Calculations on Ba<sub>2</sub>Ta<sub>6</sub>O<sub>15</sub>(TeO<sub>3</sub>)<sub>2</sub> (No. 12) with r2SCAN yield a mean Bader basin volume (Ba) of 24.3 Å³, a mean Bader basin volume (Ta) of 9.2 Å³, a mean Bader basin volume (Te) of 17.1 Å³ and a mean Bader basin volume (O) of 14.8 Å³.
With r2SCAN, we obtain for BaPdAg<sub>2</sub>In<sub>4</sub> (No. 166) a field gradient Vzz (Ba) of -0.36 ×10²¹ V/m², a field gradient's asymmetry (Ba) of 0.00, a quadrupole coupling size (Ba) of 2.06 MHz, a highest NQR line (Ba) of 1.03 MHz, a field gradient Vzz (Pd) of -1.67 ×10²¹ V/m² and a field gradient's asymmetry (Pd) of 0.00.
With r2SCAN+U, we obtain for Co<sub>2</sub>ThPaO<sub>8</sub> (No. 119) a mean electron effective mass of 19.00 electron masses.
With r2SCAN, we obtain for SrAu<sub>3</sub>Zn<sub>2</sub> (No. 191) a field gradient Vzz (Sr) of 3.75 ×10²¹ V/m², a field gradient's asymmetry (Sr) of 0.00, a quadrupole coupling size (Sr) of 27.7 MHz, a highest NQR line (Sr) of 4.61 MHz, a field gradient Vzz (Zn) of -3.69 ×10²¹ V/m² and a field gradient's asymmetry (Zn) of 0.00.
With HSE06, we obtain for C11H12N2O2 (P-1) a calculated band gap of 3.97 eV.
With r2SCAN, we obtain for NaLiAlTi(PO<sub>4</sub>)<sub>3</sub> (No. 5) a formation energy of -2.74 eV per atom.
Calculations on rhombohedral Rb4NaPu3O8 (No. 166) with r2SCAN yield a nearest neighbours (Pu–O) of 2.28 Å, a nearest neighbours (Na–O) of 2.52 Å and a nearest neighbours (Rb–O) of 2.81 Å.
With r2SCAN+SOC, we obtain for Ca2ScNbO6 (P21/c) a valence spin splitting of 0.00 meV, a valence spin splitting coefficient α of 0.00 eV Å, a conduction spin splitting of 0.00 meV and a conduction spin splitting coefficient α of 0.00 eV Å.
Calculations on LiAgP2S6 (C2/c) with HSE06 yield a calculated least direct gap of 2.87 eV and a calculated band gap with spin-orbit coupling of 2.70 eV.
With r2SCAN+rVV10 shifted to the HSE06 gap, we obtain for C20H16Cl2N2O4Zn2 (P-1) a refractive index at 589 nm (at 13° from c) of 1.58, a refractive index at 589 nm (at 38° from a) of 1.93 and a refractive index at 589 nm (at 44° from b) of 1.94.
Calculations on trigonal BiCrUO6 (No. 163) with r2SCAN+U yield a mean electron effective mass of 40.00 electron masses.
With HSE06, we obtain for KTlMnF6 (P-31c) a sizes of the largest moments within atomic spheres (Mn) of 4.29 μB.
With r2SCAN+rVV10 shifted to the HSE06 gap, we obtain for MnIrO<sub>6</sub> (No. 5) a refractive index at 589 nm (nearly perpendicular to the ab plane) of 3.37, a refractive index at 589 nm (at 10° from a) of 4.24 and a refractive index at 589 nm (along b) of 4.27.
With r2SCAN+U, we obtain for TlFeMo<sub>2</sub>O<sub>8</sub> (No. 164) an energy above hull of 8 meV/atom, a density of 4.65 g/cm³ and a formation energy with spin-orbit coupling of -1.776 eV/atom.
Calculations on MgBeS2 (P-4m2) with r2SCAN shifted to the HSE06 gap yield a refractive index at 589 nm (across c) of 2.15 and a refractive index at 589 nm (along c) of 2.16.
Calculations on LaIrSi<sub>3</sub> (No. 107) with r2SCAN yield an interband ε2 (0.5 eV) of 25, an interband ε2 (0.75 eV) of 29, an interband ε2 (1 eV) of 29, an interband ε2 (1.25 eV) of 20, an interband ε2 (1.5 eV) of 34 and an interband ε2 (2 eV) of 19.
Calculations on NpRh3Zn2 (P-3m1) with r2SCAN yield a mean Bader charge (Np) of 1.27 e, a mean Bader charge (Rh) of -0.64 e and a mean Bader charge (Zn) of 0.33 e.
With r2SCAN, we obtain for 121Sb Mössbauer spectroscopy of RhPdCuSb (No. 216) an isomer shift against InSb (Sb) of 2.85 mm/s and a quadrupole coupling (Sb) of 0.00 mm/s.
With r2SCAN+rVV10, we obtain for MgHf<sub>4</sub>Te<sub>8</sub> (No. 166) a states at the Fermi level per eV per atom of its element (Hf 5d) of 0.91, a states at the Fermi level per eV per atom of its element (Te 5s) of 0.007 and a states at the Fermi level per eV per atom of its element (Te 5p) of 0.092.
Calculations on SrTiO<sub>3</sub> (strontium titanate) (No. 74) with r2SCAN yield a mean Bader basin volume (Sr) of 15.4 Å³, a mean Bader basin volume (Ti) of 6.7 Å³ and a mean Bader basin volume (O) of 12.5 Å³.
With r2SCAN, we obtain for LaNi5B2 (Immm) a volume of 11.7 Å³ per atom.
With r2SCAN, we obtain for the 121Sb Mössbauer spectrum of Co7Sb2O12 (C2) a mean isomer shift against InSb of 6.61 mm/s.
With r2SCAN+SOC, we obtain for CaCdP2O7 (P-1) a r2SCAN gap with the coupling of 4.56 eV.
Calculations on SrMg<sub>2</sub>Ni<sub>2</sub> (No. 139) with r2SCAN yield a volume of 20.2 Å³ per atom.